Rb2AgU3S8 (Cm, monoclinic) by r2SCAN+rVV10 → electron density of states mass 1.9 m_e, effective density of conduction states at 300 K 6.4e+19 per cm³, distance to the next conduction band of its spin 0.03 eV, distance to the conduction bottom of the other spin 1.11 eV, hole mass 2.6 m_e, hole density of states mass 2.9 m_e
LaCeGeI2 (P3m1, trigonal) by r2SCAN+rVV10 → electron mass (in the ab plane) 0.34 m_e, electron mass (along c) 1.3 m_e
Sn2TaNbS4 (P-6m2, hexagonal) by r2SCAN meta-GGA → mean interband ε2 from 800 to 2500 nm 11
Cs3KPo2O6 (P-3m1) by r2SCAN+rVV10 shifted to the HSE06 gap → refractive index at 589 nm (across c) 1.88, refractive index at 589 nm (along c) 1.79
CrPd3Pt4 (I4/mmm, tetragonal) by r2SCAN meta-GGA → shear modulus 72.6 GPa, Young's modulus 196 GPa, Poisson ratio 0.35, density 16 g/cm³, hydrostatic bulk modulus 219 GPa, universal anisotropy index 0.55
Ba3Pd2PaO9 (P-3m1, trigonal) by r2SCAN meta-GGA → volume 14.5 Å³ per atom
Ni4CuIn (F-43m, cubic) by r2SCAN meta-GGA → bulk modulus 169 GPa
AgHf2S4 (Fd-3m, cubic) by r2SCAN meta-GGA → states at the Fermi level 0.46 per eV per atom
SrAg2Se2 (R-3m, rhombohedral) by r2SCAN meta-GGA → energy above hull 70 meV/atom, cohesive energy 3.48 eV/atom, density 6.36 g/cm³
CeCoSi (P4/nmm, tetragonal) by r2SCAN meta-GGA → plasma frequency 2.99 eV, rms Fermi velocity 2.71 ×10⁵ m/s, resistivity times mean free path 17.2 ×10⁻¹⁶ Ω m², lowest plasma frequency 2.28 eV, highest plasma frequency 3.29 eV, resistivity times mean free path along best axis 14.2 ×10⁻¹⁶ Ω m²
AuTaF6 (R-3) by r2SCAN meta-GGA → electron density of states mass 0.88 m_e, effective density of conduction states at 300 K 2.1e+19 per cm³, distance to the next conduction band 1.56 eV, hole mass 5.1 m_e, hole density of states mass 16 m_e, effective density of valence states at 300 K 1.6e+21 per cm³
Sr2Pd4P3 (I-4m2, tetragonal) by r2SCAN meta-GGA → volume 19.0 Å³ per atom